α-cristobalite SiO2(101) with 4.9 single silanols per nm², C atom (in C4H12N, which has no bond to the surface; bonded to 3 H and C; one of 2 alike) of reacted HNEt2 (turned into C4H12N (with H from the slab, with no bond to the surface)), coverage 0.61 per nm² by PBEsol ΔSCF on r2SCAN+rVV10 geometries (remark: its lab check passed, but had no case like this; other products may be lower) → C 1s core-level binding energy (CLBE, from the surface's pre-adsorption vacuum level, aligned to one measured peak) 290.88 eV